Computed values

OH-terminated amorphous InGaZnO₄ (6.9 OH nm⁻²), reaction HfCl4 → HfCl4* (between the inhibitors) at a full inhibitor layer of (dimethylamino)trimethylsilane (bound by SiMe3(NMe2) + H* → SiC3H9* + C2H7N; 3.4 per nm²), less one molecule per cell,, cell footprint 1.16 nm² | optB88-vdW//r2SCAN+rVV10 (remark: not checked against measurements; one patch of a glass that a learned potential made; the slab has a lower form; the top may be a constrained point on the way into the layer) | transition-state energy relative to the separated reactants -0.33 eV | transition-state energy relative to the adsorbed state 0.33 eV